pseudomorphic Zr film on the bare cubic TaN(100) surface by r2SCAN+rVV10 → in-plane misfit strain with respect to fcc (100) of the same atomic volume (positive in tension) -3.2 %
pseudomorphic Mo on Fe(100) by r2SCAN+rVV10 → lattice mismatch strain with respect to the film's own bcc (100) (positive for a film in tension) -9.2 %, in-plane misfit strain with respect to fcc (100) of the same atomic volume (positive in tension) 1.9 %
pseudomorphic Pd film on Cu(110) by r2SCAN+rVV10 → equibiaxial mismatch strain ε_xx = ε_yy relative to the film's own fcc (110) (tensile > 0) -8.5 %
pseudomorphic Mg on bare TiN(111), ending in Ti by r2SCAN+rVV10 → pseudomorphic strain of the layer relative to its own hexagonal close-packed (0001) plane (positive when stretched) -6.0 %
pseudomorphically strained Fe thin film on an adsorbate-free ZrN(100) substrate by r2SCAN+rVV10 → lattice mismatch strain with respect to the film's own bcc (100) (positive for a film in tension) 13.4 %
pseudomorphic Mo film on Ta(100) by r2SCAN+rVV10 → lattice mismatch strain with respect to the film's own bcc (100) (positive for a film in tension) 4.8 %